Computed values

Compound, System, Method, Remark, Result
amorphous Al2O3 with 7.2 OH groups/nm², "C atom (bonded to 3 H and O; one of 4 alike) of intact adsorbed Ti(OMe)4, surface coverage 0.90 nm⁻²", PBEsol ΔSCF on r²SCAN+rVV10 geometries, "not checked against measurements; one small patch, and a learned potential made the glass; the surface is metastable, as it has a lower form", core-level C 1s binding-energy shift (relative to C bonded to 3 H and O in gaseous Ti(OMe)4) -0.12 eV
bare (001) surface of C54-TiSi2, "C atom (bonded to 3 H and C, and to Ti of the surface) of intact adsorbed C2H6, surface coverage 0.64 nm⁻²", RPBE ΔSCF on r²SCAN+rVV10 geometries, "not checked against measurements; the thin slab distorts; the surface is metastable, as it has a lower form", work-function-corrected C 1s BE shift (adsorbate-free surface Φ added) relative to C bonded to 3 H and C in gas-phase C2H6 -1.71 eV
bare amorphous InGaZnO4, "C atom (bonded to 3 H and C; 0.6 Å above the adsorbate-free surface's top heavy atom; one of 2 alike) of intact adsorbed AlEt3, coverage 0.86 per nm²", PBEsol ΔSCF on r²SCAN+rVV10 geometries, "not checked against measurements; one small patch, and a learned potential made the glass; at best metastable, as a reacted form is lower", C 1s binding energy shift relative to C bonded to 3 H and C in gas-phase AlEt3 -0.71 eV
bare (10-10) face of AlN, "C atom (bonded to 2 O and C, and to N of the surface) of intact adsorbed acetic acid, surface coverage 1.08 nm⁻²", PBEsol ΔSCF on r²SCAN+rVV10 geometries, "not checked against measurements; at best metastable, as a reacted form is lower", ΔBE(C 1s) vs. C bonded to 2 O and C in AcOH(g) -2.50 eV
amorphous SiO2 with 4.1 OH groups/nm², "C atom (in CH3Al; bonded to 3 H and Al) of the adsorbed product of the step O-H* + O-AlMe2* → (O)2AlMe* + CH4 (earlier: AlMe3 monomer binds at O-H and loses Me as CH4), surface coverage 0.69 nm⁻²", PBEsol ΔSCF on r²SCAN+rVV10 geometries, "not checked against measurements; one small patch, and a learned potential made the glass; the surface is metastable, as it has a lower form; the product may have lower forms", shift in C 1s binding energy from that of C bonded to 3 H and Al in gaseous trimethylaluminum (TMA) 0.68 eV
clean Mo(110) surface, "C atom (bonded to 3 H and N; one of 3 alike) of intact adsorbed NMe3, surface coverage 0.89 nm⁻²", RPBE ΔSCF on r²SCAN+rVV10 geometries, not checked against measurements, "core-level C 1s binding-energy shift (relative to C bonded to 3 H and N in gaseous NMe3, after adding the adsorbate-free surface's work function) -1.01 eV"
bare RuAl(110), "C atom (bonded to 3 H and C) of intact adsorbed BuSH, coverage 1.00 per nm²", RPBE ΔSCF on r²SCAN+rVV10 geometries, "not checked against measurements; at best metastable, as a reacted form is lower", "core-level C 1s binding-energy shift (relative to C bonded to 3 H and C in gaseous BuSH, after adding the adsorbate-free surface's work function) -1.49 eV"
bare (110) face of GaAs, "C atom (in C6H18HfN3; bonded to 3 H and N; one of 6 alike) of the adsorbed product of the step Hf(NMe2)4 → Hf(NMe2)3* + NMe2*, surface coverage 0.74 nm⁻²", PBEsol ΔSCF on r²SCAN+rVV10 geometries, not checked against measurements; the product may have lower forms, C 1s binding energy minus that of C bonded to 3 H and one N in Hf(NMe2)4 gas -0.41 eV